Calculated properties

1. PdB [No. 62]: DFT (r2SCAN) energy of formation -0.01 eV per atom